DFT results

Formula	System	Method	Remark	Result
H/Si(001)-(2×1) with unrebonded SB-type steps	reaction SiH3(g) + H* → SiH4(g) (abstraction by a radical) at a surface Si atom at a step's edge, 4.73 nm² cell	transition-state theory on r²SCAN+rVV10	this method missed its lab check on barriers; a barrierless path may exist; the surface has already gained unpaired spins	log₁₀ of the first-order rate constant for reaction from the adsorbed state, in s⁻¹, at 400 °C 11.9; log₁₀ of the first-order rate constant for reaction from the adsorbed state, in s⁻¹, at 600 °C 12.3
otherwise hydrogen-covered silicon (001)-(2×1) surface	reaction Si3H8(g) → Si2H5* + SiH3* (dissociative adsorption) at neighbouring atoms of two dimers in one row (bare Ge and bare Ge), 2.36 nm² cell	transition-state theory on rev-vdW-DF2//r²SCAN+rVV10	r2SCAN+rVV10 missed its lab check on barriers	log₁₀ of the first-order rate constant for reaction from the adsorbed state, in s⁻¹, at 800 °C 9.9; log₁₀ of the first-order rate constant for reaction from the adsorbed state, in s⁻¹, at 1000 °C 10.1
amorphous-phase AlF3	ligand transfer F* + Hhfac → hfac* + HF, which hands hfac to a top Al atom (originally bonded to 5 F), 1.39 nm² cell	transition-state theory on ωB97M-V//r²SCAN+rVV10	r2SCAN+rVV10 missed its lab check on barriers; a higher saddle may lie on the way; a lower path may exist; one site of one small amorphous model; the barrier may be largely the molecule's release from another site; the products lie above the transition state	log10 of the first-order rate constant in s⁻¹ for reaction of the adsorbed reactant at 150 °C -5.4; log10 of the first-order rate constant in s⁻¹ for reaction of the adsorbed reactant at 250 °C -1.8; log10 of the first-order rate constant in s⁻¹ for reaction of the adsorbed reactant at 350 °C 0.7
hydrogen-terminated germanium (110) with one Ge-H bond per top-layer atom	etch step (*Ge)(*GeH)2GeH + H2O(g) + H2O(g) → (*Ge)(*GeH)2Ge(OH) + H2(g) + H2O(g) (H2O replacing H, with a second H2O as the proton's relay), 1.36 nm² cell	transition-state theory on rev-vdW-DF2//r²SCAN+rVV10	r2SCAN+rVV10 missed its lab check on barriers	base-10 logarithm of the first-order rate constant in s⁻¹ for reaction of the adsorbed reactant at 25 °C -13.2; base-10 logarithm of the first-order rate constant in s⁻¹ for reaction of the adsorbed reactant at 250 °C -3.5; base-10 logarithm of the first-order rate constant in s⁻¹ for reaction of the adsorbed reactant at 600 °C 1.6
amorphous SiO2 with 4.1 OH groups per square nanometer	reaction O-H* + O-Hf(OMe)3* → (O)2Hf(OMe)2* + MeOH (later ligand exchange; following O-H* + Hf(OMe)4 → O-Hf(OMe)3* + MeOH; the grafted Hf is bonded to one O and two OH of the surface), 1.45 nm² cell	transition-state theory on ωB97M-V//r²SCAN+rVV10	r2SCAN+rVV10 missed its lab check on barriers; one patch of a glass that a learned potential made; the products lie above the transition state	base-10 logarithm of the barrier-crossing rate constant in s⁻¹ at 100 °C 10.6; base-10 logarithm of the barrier-crossing rate constant in s⁻¹ at 200 °C 11.0; base-10 logarithm of the barrier-crossing rate constant in s⁻¹ at 300 °C 11.3; base-10 logarithm of the barrier-crossing rate constant in s⁻¹ at 400 °C 11.5
β-Si3N4(0001) surface with 6.0 NH2/nm² and 6.0 NH/nm²	reaction N-H* + Zr(NMe2)4 → N-Zr(NMe2)3* + HNMe2 (first ligand exchange), 1.50 nm² cell	transition-state theory on HSE06-D3(BJ)//r²SCAN+rVV10	r2SCAN+rVV10 missed its lab check on barriers	log₁₀ of the first-order rate constant for reaction from the adsorbed state, in s⁻¹, at 100 °C 4.6; log₁₀ of the first-order rate constant for reaction from the adsorbed state, in s⁻¹, at 200 °C 6.3; log₁₀ of the first-order rate constant for reaction from the adsorbed state, in s⁻¹, at 300 °C 7.4; log₁₀ of the first-order rate constant for reaction from the adsorbed state, in s⁻¹, at 400 °C 8.2
a-InGaZnO4 slab with a surface OH concentration of 6.9 per nm²	reaction O-H* + SiCl4 → O-SiCl3* + HCl (first ligand exchange), 1.16 nm² cell	transition-state theory on HSE06-D3(BJ)//r²SCAN+rVV10	r2SCAN+rVV10 missed its lab check on barriers; a higher saddle may lie on the way; one patch of a glass that a learned potential made	log10 of the first-order rate constant in s⁻¹ for barrier crossing from the adsorbed state at 100 °C 7.7; log10 of the first-order rate constant in s⁻¹ for barrier crossing from the adsorbed state at 200 °C 9.0; log10 of the first-order rate constant in s⁻¹ for barrier crossing from the adsorbed state at 300 °C 9.9; log10 of the first-order rate constant in s⁻¹ for barrier crossing from the adsorbed state at 400 °C 10.4
otherwise clean silicon (001)-2×1 surface with one antimony atom just beneath the site	reaction H* + H* → H2(g) (recombinative desorption) at neighbouring atoms of two dimers in one row (Si-H and Si-H), 2.36 nm² cell	transition-state theory on r²SCAN+rVV10	this method missed its lab check on barriers	base-10 logarithm of the barrier-crossing rate constant in s⁻¹ at 400 °C -2.2; base-10 logarithm of the barrier-crossing rate constant in s⁻¹ at 600 °C 1.6; base-10 logarithm of the barrier-crossing rate constant in s⁻¹ at 800 °C 3.9; base-10 logarithm of the barrier-crossing rate constant in s⁻¹ at 1000 °C 5.5
Cu(100) with its terrace covered by 1.0 I per nm²	etch step *CuI + *I → CuI2(g) (the Cu is an adatom, and takes I from the terrace), 1.01 nm² cell	transition-state theory on r²SCAN+rVV10	not checked against measurements; a higher saddle may lie on the way; the products lie above the transition state	log10 of the first-order rate constant k (s⁻¹) for crossing the barrier at 25 °C 9.4; log10 of the first-order rate constant k (s⁻¹) for crossing the barrier at 250 °C 10.6; log10 of the first-order rate constant k (s⁻¹) for crossing the barrier at 600 °C 11.2
adsorbate-free Ru(0001)	reaction TiCl2* → TiCl* + Cl* (further dissociation; following TiCl4 → TiCl3* + Cl* and then TiCl3* → TiCl2* + Cl*; the grafted Ti is bonded to four Ru of the surface), 1.01 nm² cell	transition-state theory on RPBE//r²SCAN+rVV10	not checked against measurements	base-10 logarithm of the barrier-crossing rate constant in s⁻¹ at 100 °C 2.3; base-10 logarithm of the barrier-crossing rate constant in s⁻¹ at 200 °C 4.5; base-10 logarithm of the barrier-crossing rate constant in s⁻¹ at 300 °C 5.9; base-10 logarithm of the barrier-crossing rate constant in s⁻¹ at 400 °C 6.9
Ag(111) with 0.9 Br per nm² on its terrace	etch step *AgBr + *Br → AgBr2(g) (the Ag is an adatom, and takes Br from the terrace), 1.15 nm² cell	transition-state theory on RPBE//r²SCAN+rVV10	not checked against measurements; the products lie above the transition state	log10 of the first-order rate constant k (s⁻¹) for crossing the barrier at 25 °C 11.2; log10 of the first-order rate constant k (s⁻¹) for crossing the barrier at 250 °C 11.7; log10 of the first-order rate constant k (s⁻¹) for crossing the barrier at 600 °C 12.0
clean GaAs (110)	reaction N (adatom) + As (top layer) → N (top layer) + As (adatom) (an adatom's exchange into the top layer), 1.35 nm² cell	transition-state theory on RPBE//r²SCAN+rVV10	not checked against measurements	base-10 logarithm of the rate constant (s⁻¹) at 400 °C, with an intermediate as the initial state 3.9; base-10 logarithm of the rate constant (s⁻¹) at 550 °C, with an intermediate as the initial state 5.5; base-10 logarithm of the rate constant (s⁻¹) at 700 °C, with an intermediate as the initial state 6.6